Simulation summary

| crystal | case | functional | remark | result |
|---|---|---|---|---|
| HfO₂ on InGaZnO₄ (both amorphous) | O vacancy with added H (charge +3; 2.7 Å into the amorphous HfO2 from the interface; nearest its centre are H at 0.0 Å, O at 1.0 Å and O at 1.5 Å) in a stack | PBEsol on HSE06 geometries | atoms' shifts narrowly missed their lab check; one small model of the interface; includes a wider rearrangement of the stack; atoms move off their sites; the passivant doesn't stay bonded at the defect | defect-induced initial-state O 1s CLS of a single atom at 1.0 Å from the centre of the defect 0.85 eV; defect-induced initial-state O 1s CLS of a single atom at 1.5 Å from the centre of the defect 0.28 eV; defect-induced initial-state O 1s CLS of a single atom at 2.6 Å from the centre of the defect 0.37 eV; defect-induced initial-state Hf 4f CLS of a single atom at 2.6 Å from the centre of the defect -0.33 eV; change in O 1s binding energy on introducing the defect (initial-state model, single atom, lower in value of 2 kinds of site 2.7 Å from the defect centre) 0.11 eV; change in O 1s binding energy on introducing the defect (initial-state model, single atom, higher in value of 2 kinds of site 2.7 Å from the defect centre) 0.46 eV |
| monoclinic HfO2(001) on amorphous SiO2 | O vacancy (charge +1; spin moment 1 μB; 5.9 Å into the monoclinic HfO2 from the interface; nearest its centre are Hf at 2.1 Å, Hf at 2.2 Å and Hf at 2.2 Å) in a stack | PBEsol on HSE06 geometries | atoms' shifts narrowly missed their lab check; one small model of the interface | defect-induced initial-state O 1s CLS of a single atom at 3.6 Å from the centre of the defect 0.21 eV; defect-induced initial-state Hf 4f CLS of a single atom at 3.7 Å from the centre of the defect 0.22 eV; defect-induced initial-state O 1s CLS of a single atom at 3.7 Å from the centre of the defect 0.12 eV |
| Al₂O₃ on In₃GaZn₂O₈ (both amorphous) | O vacancy with added 2 F (charge 0; 0.7 Å into the amorphous In3GaZn2O8 from the interface; nearest its centre are F at 1.2 Å, F at 1.2 Å and Al at 1.5 Å) in a stack | PBEsol on HSE06 geometries | atoms' shifts narrowly missed their lab check; one small model of the interface | defect-induced initial-state O 1s CLS of a single atom at 3.5 Å from the centre of the defect 0.05 eV; change in Zn 2p binding energy on introducing the defect (initial-state model, single atom, lower in value of 2 kinds of site 3.7 Å from the defect centre) -0.05 eV; change in Zn 2p binding energy on introducing the defect (initial-state model, single atom, higher in value of 2 kinds of site 3.7 Å from the defect centre) 0.04 eV; defect-induced initial-state O 1s CLS of a single atom at 3.7 Å from the centre of the defect -0.31 eV; defect-induced initial-state In 3d CLS of a single atom at 3.8 Å from the centre of the defect -0.09 eV; defect-induced initial-state O 1s CLS of a single atom at 4.1 Å from the centre of the defect 0.00 eV |
| (001)Si/Al₂O₃ structure | Si dangling bond (backed by two Si and one O) with P in place of the Si (charge 0; 0.5 Å into the Si from the interface; nearest its centre are P at 0.0 Å, O at 1.6 Å and Si at 2.3 Å) in a stack | PBEsol on HSE06 geometries | atoms' shifts narrowly missed their lab check; one small model of the interface | defect-induced initial-state O 1s CLS of a single atom at 1.6 Å from the centre of the defect 0.35 eV; change in Si 2p binding energy on introducing the defect (initial-state model, 2-atom average at 2.3 Å from the defect centre) 0.33 eV; defect-induced initial-state O 1s CLS of a single atom at 3.2 Å from the centre of the defect -0.06 eV; defect-induced initial-state Si 2p CLS of a single atom at 3.3 Å from the centre of the defect 0.08 eV; defect-induced initial-state Al 2p CLS of a single atom at 3.3 Å from the centre of the defect -0.04 eV; defect-induced initial-state O 1s CLS of a single atom at 3.3 Å from the centre of the defect -0.04 eV |